Calculated properties

| compound | system | functional | remark | ¹⁷O quadrupolar coupling constant C_Q [MHz] | ηQ |
|---|---|---|---|---|---|
| amorphous InGaZnO4 | O atom (bonded to 2 In and 2 Zn; 2.97 Å from the defect) at an O vacancy holding one H (charge -1; as H on metal; the missing O was bonded to 1 In, 1 Ga and 1 Zn; nearest metals In at 1.8 Å, Zn at 1.9 Å, Ga at 2.1 Å, In at 2.7 Å and In at 3.5 Å) | r2SCAN | such values missed their lab check; a learned potential made the glass; it may ionize in a larger cell; metals trap two of the electrons, and in HSE06 such forms are almost never as stable as charge +1 | -2.88 | 0.48 |